Simulation summary

At the MACE-MPA-0 (machine-learned potential) level, tetragonal InPb$_{2}$ (space group I4/mmm, tetragonal) shows an elastic constant C$_{44}$ of 10.73 GPa, a ν$_{VRH}$ of 0.398, a longitudinal sound velocity v$_{l}$ (polycrystalline) of 2.194 km s⁻¹, a shear sound speed (polycrystalline) of 0.903 km s⁻¹ and a θ$_{D}$ from the mean sound velocity of 97.66 K. At the DFT-PBEsol level, Sr3Ga (space group P4/mmm) shows a formation energy per atom of -0.19 eV/atom. According to DFT-PBEsol, trigonal Rb$_{2}$LiMnH$_{6}$ (space group P-3m1, trigonal) has a bulk modulus K of 17 GPa. At the PET-MAD-S 1.6 (machine-learned potential) level, cubic ScPb$_{2}$TaO$_{6}$ shows a volume of 13.4 Å³/atom.